{"compound": "Sc2MnS4", "space_group": "#12", "system": "gold at the manganese position, 1-in-4 replacement", "method": "LC-ωPBE", "remark": "doubtful", "calculated widest gap in the density of states around E_F [eV]": 5.051, "calculated gap between the highest occupied and lowest unoccupied levels [eV]": 5.051}
{"compound": "CoNiCuAl3", "space_group": "#99", "system": "(110) facet, film thickness 6.1 Å", "method": "SOGGA", "remark": "doubtful: it includes the strain energy of another functional's geometry", "surface energy γ [J/m²]": 1.97}
{"compound": "Pb4SnSTe4", "space_group": "#8", "system": "(010) facet, film thickness 4.6 Å", "method": "DFT (LDA)", "EA [eV]": 3.95}
{"compound": "chalcopyrite CuGaTe2", "space_group": "#122", "system": "aluminum at the copper position, 1-in-8 replacement", "method": "MACE-MPA-0+D3(BJ) (machine-learned potential)", "substitutional energy [eV]": 0.39}
{"compound": "SrMgLaIn", "space_group": "#216", "method": "HSE03", "calculated VBM–CBM gap [eV]": 0.00}
{"compound": "CaMgNiGe2", "space_group": "#119", "system": "scandium at the calcium position, 1-in-5 replacement", "method": "DFT-r2SCAN", "unit cell dimension a [Å]": 4.060, "length of lattice vector c [Å]": 10.97, "mean dopant-site bond length (CN = 16) [Å]": 3.240, "volumetric strain based on volume per atom [%]": -2.237}
{"compound": "Ag2GeSiTe4", "space_group": "#42", "system": "gold at the germanium position, 1-in-4 replacement", "method": "r²SCAN+D3(BJ)", "remark": "doubtful", "substitutional energy [eV]": 0.07}
{"compound": "SnTe5", "space_group": "#10", "method": "DFT-PBEsol", "DOS near E_F (about ±0.2 eV) [states/eV per atom]": 0.476}
{"compound": "Ba2CaAlGaP4", "space_group": "#8", "method": "PBEsol+D3", "remark": "doubtful: it includes the strain energy of another functional's geometry", "mixing enthalpy with respect to C2/m Ba2CaAl2P4 and C2/m Ba2CaGa2P4 [meV atom⁻¹]": 0.749}
{"compound": "AlB4P3As2", "space_group": "R3m", "method": "DFT-HSE06", "calculated widest gap in the density of states around E_F [eV]": 0.972, "calculated gap between the highest occupied and lowest unoccupied levels [eV]": 0.972}
{"compound": "Ta4Mn", "space_group": "#87", "method": "PET-OMat-S (machine-learned potential)", "average volume per atom [Å³/atom]": 16.8}
{"compound": "NiBiO4", "space_group": "I41md", "system": "(100) surface, 10.0 Å film", "method": "DFT-r2SCAN", "surface energy γ [J/m²]": 0.75}
{"compound": "L12 TaCo3", "system": "sodium at the tantalum position, 1-in-8 replacement", "method": "DFT-r2SCAN", "DOS near E_F (about ±0.4 eV) [states/eV per atom]": 1.013}
{"compound": "Ba3NiRu2Ir3Sb6", "space_group": "#22", "method": "PET-OMat-S (machine-learned potential)", "G_H [GPa]": 23.82, "Hill Young's modulus E_H [GPa]": 63.06, "highest Γ-point phonon frequency of the simulation cell [cm⁻¹]": 218.4, "ν_H": 0.324, "aggregate compressional wave velocity V_P [km/s]": 3.243, "v_t (polycrystal) [km/s]": 1.655}
{"compound": "Sr2PdIn2Sn4", "space_group": "#139", "system": "(101) facet, film thickness 11.4 Å", "method": "DFT-r2SCAN", "surface energy γ [J/m²]": 0.52}
{"compound": "Nb2Mo2O11", "space_group": "R-3m", "system": "sheet, 2 layers", "method": "HSE06+D3", "electron band mass [mₑ]": 0.55}
{"compound": "CuTa2O6", "space_group": "#44", "system": "(100) facet, film thickness 11.3 Å", "method": "DFT-HSE06", "magnetic moment [μB/atom]": 0.11}
{"compound": "LiH3NI", "space_group": "#4", "system": "neutral missing hydrogen atom (site 3 of 3), simulation box of 24 atoms", "method": "rVV10", "net spin magnetic moment per cell [μB]": 1}
{"compound": "Ti3Ni", "space_group": "Cmcm", "system": "(001) surface, 6.1 Å film", "method": "HSE12s", "calculated VBM–CBM gap [eV]": 0.00}
{"compound": "YCu3Al2", "space_group": "#63", "system": "zirconium at the yttrium position, 1-in-4 replacement", "method": "PET-OMat-S (machine-learned potential)", "substitutional energy [eV]": 0.59}
{"compound": "Nb5Ir7", "space_group": "#25", "system": "neutral missing niobium atom (site 3 of 3), simulation box of 24 atoms", "method": "r²SCAN+SOC", "DOS near E_F (about ±0.4 eV) [states/eV per atom]": 0.813}
{"compound": "Mg5LaY2", "space_group": "I4/mmm", "method": "PET-OMAD-S (machine-learned potential)", "softest optical mode frequency at q = 0 (negative if unstable) [cm⁻¹]": 76.81}
{"compound": "PbGeI4", "space_group": "#12", "method": "HISS+SOC", "calculated lowest direct band-gap energy E_dir [eV]": 2.432}
{"compound": "CdZn3Sn2O8", "space_group": "R-3m", "system": "neutral Zn vacancy, 28-atom cell", "method": "r²SCAN+D3(BJ)", "net spin magnetic moment per cell [μB]": 2, "largest single-site spin moment (m_max) [μB]": 0.205}
{"compound": "NbRu2Al", "space_group": "Fm-3m", "system": "Bi substituting for Al, 1 in 8", "method": "DFT-r2SCAN", "substitutional energy [eV]": 4.19}
{"compound": "GaAl2N3", "space_group": "I-4m2", "system": "(100) surface, 9.4 Å film", "method": "DFT-r2SCAN", "EA [eV]": 3.12}
{"compound": "Sc2NiAl4Si2", "space_group": "#139", "system": "(101) facet, film thickness 7.8 Å", "method": "DFT-PBEsol", "E_vac − E_F [eV]": 4.23}
{"compound": "HfFe4Ge2", "space_group": "#136", "method": "SevenNet-l3i5 (machine-learned potential)", "average volume per atom [Å³/atom]": 13.2}
{"compound": "Ba3Zn2Sn2Pb2", "space_group": "#8", "method": "DFT-PBEsol", "heat of formation [eV/atom]": -0.51}
{"compound": "Al4B2As3Sb3", "space_group": "#8", "system": "selenium at the arsenic position (next to 1 B), dopant: Se, 16.7%", "method": "r²SCAN+D4", "calculated gap between the highest occupied and lowest unoccupied levels [eV]": 0.000}
{"compound": "Sc5SiSe2S2", "space_group": "#12", "method": "WC", "remark": "doubtful: it includes the strain energy of another functional's geometry", "mixing enthalpy with respect to I4/m Sc5SiSe4 and I4/m Sc5SiS4 [meV atom⁻¹]": 9.358}
{"compound": "delafossite YCuO2", "space_group": "R-3m", "system": "Si substituting for O, 12.5% Si", "method": "evGW@r²SCAN", "calculated widest gap in the density of states around E_F [eV]": 1.124, "calculated gap between the highest occupied and lowest unoccupied levels [eV]": 1.124, "experimental value": "undoped YCuO2 (phase not stated): optical gap = 3.5 eV"}